Computed values

formula	symmetry	system	method	result
HfTa2Mo	P4/mmm	at the lattice parameters of TiTa2Mo	HSE	density of states within about 0.2 eV of the Fermi level 0.914 states/eV per atom; mean Fermi velocity 5.378 10⁵ m/s
Fe3Sn2Pb	Amm2	-	SevenNet-l3i5 (machine-learned potential)	volume 19 Å³/atom